Crystal; System; Method; Remark; Transition-state energy (relative to the separated reactants) [eV]; Activation barrier (from the adsorbed state) [eV]; Reaction energy (from the separated reactants to the adsorbed products) [eV]
amorphous SiO2 surface with an OH density of 4.1 nm⁻²; "reaction [C3H8Si]H* + RuO4 → [C3H8Si]ORuO2(OH)* at a full inhibitor layer of (dimethylamino)trimethylsilane (bound by SiMe3(NMe2) + H* → SiC3H9* + C2H7N; 2.8 per nm²), less one molecule per cell,, 1.45 nm² periodic slab model"; optB88-vdW//r²SCAN+rVV10; "not checked against measurements; one patch of a glass that a learned potential made; the slab has a lower form"; 0.84; 1.41; -0.56